We ran r²SCAN on clinokurchatovite CaMgB2O5 and found that its elastic stiffness C44 is 39.4 GPa, its elastic stiffness C55 is 86.2 GPa, its elastic stiffness C66 is 55.1 GPa, its elastic stiffness C15 is 21.7 GPa, its elastic stiffness C25 is 6.6 GPa and its elastic stiffness C35 is 24.3 GPa.
When SrRuSn2 (space group P21/m, #11) is calculated with r²SCAN, the elastic stiffness C46 is 5.0 GPa.
We ran r2SCAN+U on Y2NiGeO6 (space group P21/c) and found that its elastic stiffness C11 is 304 GPa, its elastic stiffness C12 is 145 GPa, its elastic stiffness C13 is 128 GPa, its elastic stiffness C22 is 306 GPa, its elastic stiffness C23 is 144 GPa and its elastic stiffness C33 is 298 GPa.
When HfZrNiAs (space group P21/m, #11) is calculated with r²SCAN, the elastic stiffness C11 is 305 GPa, the elastic stiffness C12 is 101 GPa, the elastic stiffness C13 is 93.0 GPa, the elastic stiffness C22 is 262 GPa, the elastic stiffness C23 is 118 GPa and the elastic stiffness C33 is 228 GPa.
We ran r²SCAN on YMnInS3 (space group Cmcm) (remark: elastically unstable) and found that its elastic stiffness C44 is -2.8 GPa, its elastic stiffness C55 is 31.0 GPa and its elastic stiffness C66 is 13.5 GPa.
When Y3RhAl3Ge2 (space group P-62m, #189) is calculated with r²SCAN, the elastic stiffness C11 is 171 GPa, the elastic stiffness C12 is 51.8 GPa, the elastic stiffness C13 is 65.1 GPa, the elastic stiffness C33 is 200 GPa and the elastic stiffness C44 is 98.6 GPa.
When Y5Ir2Zn (space group I4/mcm, #140) is calculated with r²SCAN, the elastic stiffness C11 is 95.1 GPa, the elastic stiffness C12 is 61.6 GPa, the elastic stiffness C13 is 50.7 GPa, the elastic stiffness C33 is 77.0 GPa, the elastic stiffness C44 is 26.9 GPa and the elastic stiffness C66 is 33.6 GPa.
When Sc5BS4 (space group I4/m) is calculated with r²SCAN, the elastic stiffness C11 is 207 GPa, the elastic stiffness C12 is 50.2 GPa, the elastic stiffness C13 is 36.8 GPa, the elastic stiffness C33 is 256 GPa, the elastic stiffness C44 is 63.4 GPa and the elastic stiffness C66 is 71.3 GPa.
We ran r²SCAN on Ba4AuO (space group P21/m, #11) and found that its elastic stiffness C11 is 22.8 GPa, its elastic stiffness C12 is 13.2 GPa, its elastic stiffness C13 is 13.6 GPa, its elastic stiffness C22 is 24.7 GPa, its elastic stiffness C23 is 8.8 GPa and its elastic stiffness C33 is 19.6 GPa.
We ran r2SCAN+U on orthorhombic LaTiO3 and found that its elastic stiffness C44 is 92.1 GPa, its elastic stiffness C55 is 79.0 GPa and its elastic stiffness C66 is 70.9 GPa.
When K6Na3AlSb4 (space group P63/mmc, #194) is calculated with r2SCAN+rVV10, the elastic stiffness C11 is 38.1 GPa, the elastic stiffness C12 is 11.9 GPa, the elastic stiffness C13 is 10.4 GPa, the elastic stiffness C33 is 38.5 GPa and the elastic stiffness C44 is 10.6 GPa.
We ran r²SCAN on Pt2AuZn4 (space group Cmmm, #65) and found that its elastic stiffness C44 is 11.8 GPa, its elastic stiffness C55 is 43.1 GPa and its elastic stiffness C66 is 63.0 GPa.
When LaMgNi8B2 (space group P6/mmm, #191) is calculated with r²SCAN, the elastic stiffness C11 is 244 GPa, the elastic stiffness C12 is 122 GPa, the elastic stiffness C13 is 103 GPa, the elastic stiffness C33 is 317 GPa and the elastic stiffness C44 is 76.4 GPa.
We ran r²SCAN on BiAlSbO6 (space group P-31c, #163) and found that its elastic stiffness C11 is 309 GPa, its elastic stiffness C12 is 121 GPa, its elastic stiffness C13 is 105 GPa, its elastic stiffness C33 is 216 GPa, its elastic stiffness C44 is 98.8 GPa and its elastic stiffness C15 is 20.0 GPa.
When Ag6ScF12 (space group R-3, #148) is calculated with r²SCAN, the elastic stiffness C11 is 75.5 GPa, the elastic stiffness C12 is 48.6 GPa, the elastic stiffness C13 is 62.6 GPa, the elastic stiffness C33 is 115 GPa, the elastic stiffness C44 is 15.5 GPa and the elastic stiffness C14 is 0.2 GPa.
When Zr3NiPtAuAl3 (space group P-6, #174) is calculated with r²SCAN, the elastic stiffness C11 is 228 GPa, the elastic stiffness C12 is 97.3 GPa, the elastic stiffness C13 is 131 GPa, the elastic stiffness C33 is 195 GPa and the elastic stiffness C44 is 97.6 GPa.
When Nb3CrB7 (space group Cmcm) is calculated with r²SCAN, the elastic stiffness C44 is 212 GPa, the elastic stiffness C55 is 238 GPa and the elastic stiffness C66 is 228 GPa.
We ran r²SCAN on MgAg8Al2 (space group C2/m, #12) and found that its elastic stiffness C46 is 1.1 GPa.
When Ag2NiTeO6 (space group P-1, #2) is calculated with r2SCAN+U, the elastic stiffness C24 is 18.7 GPa, the elastic stiffness C25 is 8.8 GPa, the elastic stiffness C26 is -0.6 GPa, the elastic stiffness C34 is 8.5 GPa, the elastic stiffness C35 is 0.1 GPa and the elastic stiffness C36 is -12.5 GPa.
We ran r2SCAN+U on YCu4Co3O12 (space group Im-3) and found that its elastic stiffness C11 is 352 GPa, its elastic stiffness C12 is 139 GPa and its elastic stiffness C44 is 80.6 GPa.
We ran r²SCAN on VRh2Pt4 (space group C2/m, #12) and found that its elastic stiffness C44 is 148 GPa, its elastic stiffness C55 is 107 GPa, its elastic stiffness C66 is 153 GPa, its elastic stiffness C15 is -17.8 GPa, its elastic stiffness C25 is 1.5 GPa and its elastic stiffness C35 is 20.3 GPa.
When Au8In2Bi (space group P-1) is calculated with r²SCAN, the elastic stiffness C24 is -0.4 GPa, the elastic stiffness C25 is -2.7 GPa, the elastic stiffness C26 is -0.1 GPa, the elastic stiffness C34 is 0.1 GPa, the elastic stiffness C35 is 4.5 GPa and the elastic stiffness C36 is 0.1 GPa.
We ran r²SCAN on Ag2ScF5 (space group Pnma, #62) and found that its elastic stiffness C11 is 88.1 GPa, its elastic stiffness C12 is 58.4 GPa, its elastic stiffness C13 is 53.6 GPa, its elastic stiffness C22 is 129 GPa, its elastic stiffness C23 is 65.9 GPa and its elastic stiffness C33 is 85.3 GPa.
We ran r²SCAN on BiIn2SbO8 (space group Cmmm, #65) and found that its elastic stiffness C44 is 62.2 GPa, its elastic stiffness C55 is 91.4 GPa and its elastic stiffness C66 is 28.2 GPa.